orthorhombic AgVSe2 (space group Pbcm) by r²SCAN -> field gradient Vzz (Ag) -17.6 ×10²¹ V/m², field gradient's asymmetry (Ag) 0.02, field gradient Vzz (V) 3.23 ×10²¹ V/m², field gradient's asymmetry (V) 0.97, quadrupole coupling size (V) 4.06 MHz, highest NQR line (V) 0.781 MHz
Hf4TiZn3 (space group P4/mmm) by r²SCAN -> field gradient Vzz (Ti) 3.40 ×10²¹ V/m², field gradient's asymmetry (Ti) 0.00, quadrupole coupling size (Ti) 20.3 MHz, highest NQR line (Ti) 4.35 MHz